According to evGW0@PBEsol, PbHfSr4O8 in P2/m has a computed minimum direct band gap of 3.370 eV.
At the PBEsol level, ZnMg3Cl8 in C2 shows a static relative permittivity of 4.3.
At the HSE06 level, antifluorite K2Se shows a computed energy band gap of 3.09 eV.
According to TM, AlCu2Ni in P4/mmm has a density of states within about 0.2 eV of the Fermi energy of 0.465 states/eV per atom and a Fermi velocity averaged over the Fermi surface of 5.535 10⁵ m/s.
According to PET-MAD-S 1.6 (machine-learned potential), Pb4SSe2Te in R3m has a mean atomic volume of 30.2 Å³/atom.
At the PBEsol level, Hf4AlSiC2 in P-6m2 shows a B0 of 156 GPa.
According to HSE06, MgHg2S3 in Cc has a mean atomic volume of 24.8 Å³/atom.
According to TM, TaW2Mo in Immm (at 4 GPa) has a computed energy band gap of 0.00 eV.
According to BEEF-vdW, BeRb2O2 in Ibam has an enthalpy of formation of -1.74 eV atom⁻¹.
According to LC-ωPBE, TaTiVO6 in P42nm has a computed energy band gap of 8.15 eV.
At the LDA level, KRb3I4 in Cmmm shows a mean atomic volume of 42.7 Å³/atom.
According to PBEsol, TiNiSi4 in P4/mmm has a mean atomic volume of 14.4 Å³/atom.
According to HSE06, Cs2AuF in Cmcm has a computed minimum direct band gap of 0.655 eV.
At the r2SCAN level, PtZn2SrGe in I4mm shows a mean atomic volume of 19.9 Å³/atom.
According to LDA, Rb2ZnCl4 in I4/mmm has an average electron effective mass of 0.49 mₑ.
At the r2SCAN level, CdSnS2 in P4/mmm shows a minimum optical phonon frequency ω_min at the Γ point (imaginary modes negative) of 37.64 cm-1.
At the PBEsol level, WRb3S4 in I-43m shows an enthalpy of formation of -0.95 eV atom⁻¹.
At the HSE06 level, RbCsN3I in P4212 shows an enthalpy of formation of -0.63 eV atom⁻¹.
According to HSE06, BiLi4Cs2Sb in Pmm2 has an enthalpy of formation of -0.62 eV atom⁻¹.
At the MACE-MPA-0 (machine-learned potential) level, Na2YBiSe4 in P2/m shows a B0 of 36 GPa.
According to PBEsol, Sn3FeRe2 in Cmmm has a minimum optical phonon frequency ω_min at the Γ point (imaginary modes negative) of 30.24 cm-1.
According to PET-MAD-S 1.6 (machine-learned potential), CsSrInBr6 in P312 (remark: without LO-TO splitting) has a maximum zone-center phonon frequency (no LO-TO splitting) of 181 cm-1.
At the rVV10 level, 2H-TaS2 (-1.5% strain applied along the [11-20] axis) shows a minimum optical phonon frequency ω_min at the Γ point (imaginary modes negative) of 24.56 cm-1.
According to r2SCAN+rVV10, CoSc3 in P63/mmc has a mean atomic volume of 19.0 Å³/atom.